Calculated properties

We ran HSE06 on Ta(Hf)-N(O) in monoclinic hafnium oxide (3-coordinate O site, mean O–Hf bond length 2.08 Å, spin-only moments 0 μB (charge +2) and 1 μB (charge +1)) (remark: one charge is never the lowest (negative U); a lower electronic state was found; one vibration describes it poorly; such values missed their lab check) and found that its Huang–Rhys S of the final charge state +2 after a vertical transition at the geometry of charge state +1 is 31, its effective harmonic phonon energy of the q = +2 potential energy curve in the +2/+1 configuration coordinate diagram is 69 meV, its Huang–Rhys S of the final charge state +1 after a vertical transition at the geometry of charge state +2 is 92 and its effective harmonic phonon energy of the q = +1 potential energy curve in the +2/+1 configuration coordinate diagram is 38 meV.
We ran DD-r²SCAN on V(O)-In(Zn) in zinc oxide (net spin moment: 0 μB for charge +3, 1 μB for charge +2, metastable defect configuration for charge +2) (remark: one charge is never the lowest (negative U); the pair isn't bound at some charges; one vibration describes it poorly; such values missed their lab check) and found that its Huang–Rhys S of the final charge state +3 after a vertical transition at the geometry of charge state +2 is 71, its effective harmonic phonon energy of the q = +3 potential energy curve in the +3/+2 configuration coordinate diagram is 19 meV and its effective harmonic phonon energy of the q = +2 potential energy curve in the +3/+2 configuration coordinate diagram is 14 meV.
When F(O) in alpha-quartz germanium dioxide (net spin moment: 1 μB for charge 0, 0 μB for charge -1, metastable defect configuration for charge 0) is calculated with DD-r²SCAN (remark: one charge is never the lowest (negative U); it has rearranged away from the named sites; one vibration describes it poorly; such values missed their lab check), the Huang–Rhys S of the final charge state 0 after a vertical transition at the geometry of charge state -1 is 140, the effective harmonic phonon energy of the q = 0 potential energy curve in the 0/-1 configuration coordinate diagram is 17 meV, the Huang–Rhys S of the final charge state -1 after a vertical transition at the geometry of charge state 0 is 89, the effective harmonic phonon energy of the q = -1 potential energy curve in the 0/-1 configuration coordinate diagram is 26 meV and the free-to-bound emission linewidth at 0 K (hole capture in charge state -1) is 0.50 eV.
We ran HISS on As on Se's site in zinc-blende ZnSe in F-43m (net spin 0 μB at charge +1 and 1 μB at charge 0) (remark: a lower electronic state was found; one vibration describes it poorly; such values missed their lab check) and found that its Huang–Rhys S of the final charge state +1 after a vertical transition at the geometry of charge state 0 is 33, its effective harmonic phonon energy of the q = +1 potential energy curve in the +1/0 configuration coordinate diagram is 20 meV, its Huang–Rhys S of the final charge state 0 after a vertical transition at the geometry of charge state +1 is 130 and its effective harmonic phonon energy of the q = 0 potential energy curve in the +1/0 configuration coordinate diagram is 19 meV.
We ran HISS on Oᵢ-Oᵢ in monoclinic IGZO in No. 10 (ordered cations, spin moment of 0 μB in the 0 charge state and 1 μB in the -1 charge state, with the 0 state in a metastable geometry) (remark: a lower electronic state was found; it has rearranged away from the named sites; one charge is never the lowest (negative U); the pair isn't bound at some charges; one vibration describes it poorly; such values missed their lab check) and found that its Huang–Rhys S of the final charge state 0 after a vertical transition at the geometry of charge state -1 is 94, its effective harmonic phonon energy of the q = 0 potential energy curve in the 0/-1 configuration coordinate diagram is 35 meV and its effective harmonic phonon energy of the q = -1 potential energy curve in the 0/-1 configuration coordinate diagram is 38 meV.
We ran r²SCAN on Cd(Zr) in monoclinic zirconia (μ_tot(q = 0) = 0 μB, μ_tot(q = -1) = 1 μB) (remark: one charge is never the lowest (negative U); one vibration describes it poorly; from an extrapolated curve; such values missed their lab check) and found that its Huang–Rhys S of the final charge state 0 after a vertical transition at the geometry of charge state -1 is 43 and its Huang–Rhys S of the final charge state -1 after a vertical transition at the geometry of charge state 0 is 150.
We ran HISS on Si(N)-Al(Si) in beta-silicon nitride (N site, CN = 3 (Si), d_avg = 1.74 Å, M = 0 μB (q = 0), 1 μB (q = -1), metastable at q = 0) (remark: a lower electronic state was found; one charge is never the lowest (negative U); the pair isn't bound at some charges; one vibration describes it poorly; such values missed their lab check) and found that its Huang–Rhys S of the final charge state 0 after a vertical transition at the geometry of charge state -1 is 31, its effective harmonic phonon energy of the q = 0 potential energy curve in the 0/-1 configuration coordinate diagram is 38 meV, its Huang–Rhys S of the final charge state -1 after a vertical transition at the geometry of charge state 0 is 41, its effective harmonic phonon energy of the q = -1 potential energy curve in the 0/-1 configuration coordinate diagram is 31 meV and its 0 K emission peak width (FWHM) for capture of a CBM electron by the 0 charge state is 0.55 eV.
We ran HISS on interstitial B in α-quartz SiO2 in P3221 (net spin 1 μB at charge +2 and 0 μB at charge +1, in a metastable form at charge +1) (remark: one charge is never the lowest (negative U); one vibration describes it poorly; such values missed their lab check) and found that its Huang–Rhys S of the final charge state +2 after a vertical transition at the geometry of charge state +1 is 79, its effective harmonic phonon energy of the q = +2 potential energy curve in the +2/+1 configuration coordinate diagram is 41 meV, its Huang–Rhys S of the final charge state +1 after a vertical transition at the geometry of charge state +2 is 77, its effective harmonic phonon energy of the q = +1 potential energy curve in the +2/+1 configuration coordinate diagram is 30 meV, its 0 K emission peak width (FWHM) for capture of a CBM electron by the +2 charge state is 0.56 eV and its free-to-bound emission linewidth at 0 K (hole capture in charge state +1) is 0.68 eV.
When Sb(Y) in cubic yttrium oxide in No. 206 (Y site, CN = 6 (O), d_avg = 2.28 Å, M = 0 μB (q = 0), 1 μB (q = -1), metastable at q = 0) is calculated with HISS (remark: one charge is never the lowest (negative U); one vibration describes it poorly; such values missed their lab check), the Huang–Rhys S of the final charge state 0 after a vertical transition at the geometry of charge state -1 is 70, the effective harmonic phonon energy of the q = 0 potential energy curve in the 0/-1 configuration coordinate diagram is 27 meV and the effective harmonic phonon energy of the q = -1 potential energy curve in the 0/-1 configuration coordinate diagram is 22 meV.